crystal, space group, method, C 2p electron count per atom (filled states), band center ε_2p − E_VBM of occupied C states [eV], H 1s electron count per atom (filled states), band center ε_1s − E_VBM of occupied H states [eV], O 2p electron count per atom (filled states), band center ε_2p − E_VBM of occupied O states [eV]
C3H5N3O2, Pna21, r²SCAN+rVV10, 2.2, -6.16, 0.6, -6.59, 4.7, -3.60